Computed values

crystal & system & functional & remark & result \\
\hline
star-C4 adsorbed on Al-terminated Al3Ti(110) & star-C4: three bare carbon atoms around a fourth & r2SCAN+rVV10//rev-vdW-DF2 & the same calculation in rev-vdW-DF2 missed its lab check & ΔE$_f$ [CH$_4$(g)/H$_2$(g) reference] 8.24 eV \\
+2 charged peroxide defect (self-trapped holes) in amorphous indium gallium zinc oxide (In:Ga:Zn = 3:2:1) & in the few-Å vicinity of a VBM O atom, initially threefold coordinated (Zn 1.89 Å, Zn 1.95 Å, In 2.00 Å), electron chemical potential at the CBM, w.r.t. the pristine film & DD-PBE0 & a learned potential made the glass; not checked against measurements, and a related check on crystals missed; one site in one model & formation energy of the defect in the +2 charge state 4.07 eV \\
F on O's site in amorphous In-Ga-Zn oxide (In:Ga:Zn = 2:2:1) & at an O site originally bonded to In at 2.05 Å, In at 2.07 Å, In at 2.14 Å, Fermi level at the conduction band minimum, against ½F2 and ½O2 & DD-PBE0 & a learned potential made the glass; not checked against measurements; one site in one model; includes a lasting rearrangement of the glass & formation energy of the defect in the -1 charge state 0.29 eV \\
RuH(PF$_3$) on Ru(0001) & - & optB88-vdW//rev-vdW-DF2 & the same calculation in rev-vdW-DF2 missed its lab check; a bond is so stretched that an adsorbate may be little more than its pieces; a ligand is bound by another atom than usual & E$_{form}$ using solid Ru and HF, PH$_3$ and H$_2$ gases as references -2.43 eV \\
interstitial H near the interface of amorphous Al2O3 on amorphous InGaZnO4 & 5.2 Å into the amorphous Al2O3 from interface 2, bonded to 1 O at charge +1, bonded to 1 Al at charge -1, Fermi level at the VBM of amorphous InGaZnO4, against H2 molecules & HISS & one site in one model; not checked against measurements & formation energy, charge state +1 -3.68 eV; formation energy, charge state 0 2.55 eV; formation energy, charge state -1 5.00 eV \\
Al(MeCp)(CH3) adsorbed on Al/Sc-terminated Al3Sc(111) & - & optB88-vdW//rev-vdW-DF2 & the same calculation in rev-vdW-DF2 missed its lab check & formation energy relative to Al(s), CH$_4$(g) and H$_2$(g) 5.58 eV \\
CH$_2$CHCC adsorbate on Al$_3$Ta(110), Al-terminated & - & rev-vdW-DF2 & this method missed its lab check & ΔE$_f$ [CH$_4$(g)/H$_2$(g) reference] 5.02 eV \\
Sc(CH3C(O)CHC(CH2)O)(acac)2 adsorbed on Sc/Si-terminated ScSi(010) (axes c < a < b) & acac: acetylacetonate & optB88-vdW//rev-vdW-DF2 & the same calculation in rev-vdW-DF2 missed its lab check; the program warned about an electronic state & E$_{form}$ using solid Sc and CH$_4$, H$_2$O and H$_2$ gases as references 3.58 eV \\